Computed values

Calculations on In3Al3P2As4 (Cm) (+1.6% biaxial strain in the (010) plane) with PBEsol yield a longest As bond length in the first coordination shell of 2.652 Å and an ε_zz (z normal to the (010) plane) of -1.014 %.
With PBEsol, we obtain for MnP-type FeAs (Pnma) (-1.6% biaxial strain in the (001) plane) a longest As bond length in the first coordination shell of 2.466 Å and an ε_zz (z normal to the (001) plane) of 1.363 %.